Q: What does HSE06 give for Ag4CuBr5 (space group R3m)?
A: The volumetric mass density is 5.040 g cm⁻³, the ⟨dNN⟩ is 2.644 angstrom, the unit cell dimension a is 4.329 angstrom, the unit-cell parameter c is 54.47 angstrom and the average Ag-site bond length (4 nearest neighbors) is 2.710 angstrom.